Computed values

r2SCAN on r2SCAN+rVV10 geometries gives intact adsorbed Si(OEt)4 on dried amorphous SiO2, with strained, exposed Si and 1.4 free OH per nm² (coverage 0.69 per nm²) (remark: one small patch, and a learned potential made the glass; the surface is metastable, as it has a lower form; at best metastable, as a reacted form is lower) an adsorbate-induced vacuum level shift relative to the adsorbate-free surface of -1.15 eV. r2SCAN on r2SCAN+rVV10 geometries gives intact adsorbed HCOOH on hydroxylated m-HfO2(001) at a bridging OH coverage of 7.6 nm⁻² (coverage 0.95 per nm²) (remark: at best metastable, as a reacted form is lower) an adsorbate-induced vacuum level shift relative to the adsorbate-free surface of -0.34 eV. r2SCAN on r2SCAN+rVV10 geometries gives intact adsorbed SiPh(OMe)3 on β-Si3N4(0001) with 6.0 NH2 and 6.0 NH per nm² (coverage 0.67 per nm²) an adsorbate-induced vacuum level shift relative to the adsorbate-free surface of -0.19 eV.